First-principles data

When a (001) slab of ramsdellite manganese dioxide (Pnma, No. 62) (6.9 Å thin film) is calculated with PBE (remark: not the ground state), the electron affinity is 6.1 eV. Experimentally, MnO2 (β, P42/mnm) has an electron affinity of 5.29 eV (pyrolytic, n-type, high vacuum after heat treatment).
When a (11-20) slab of As2 In5 Sb3 (R3m, No. 160) (4.5 Å thin film) is calculated with r2SCAN, the electron affinity is 3.7 eV.
When a (110) slab of β-yttrium disilicate (16.1 Å thin film) is calculated with PBEsol, the electron affinity is 2.1 eV.
We ran HSE06@PBE on a (0001) slab of alpha-quartz silica (P3221, No. 154) (7.3 Å thin film) and found that its electron affinity is 4.3 eV. In experiments on SiO2 (phase not stated), the electron affinity is 0.9 eV.
We ran revPBE on a (100) slab of Mg4 O7 Zn3 (C2/m, No. 12) (9.5 Å thin film) and found that its electron affinity is 2.4 eV.
We ran r2SCAN on a freestanding sheet of H1 Si4 (Br-terminated in place of the outermost H) and found that its electron affinity is 4.5 eV.
We ran r2SCAN on a (11-20) slab of Al2CO (aluminum monoxycarbide) (P-6m2, No. 187) (5.2 Å thin film) and found that its electron affinity is 2.9 eV.
We ran PBEsol on a (100) slab of Ge2 Si3 Sn1 (Imm2, No. 44) (H-terminated 8.0 Å slab) and found that its electron affinity is 3.6 eV.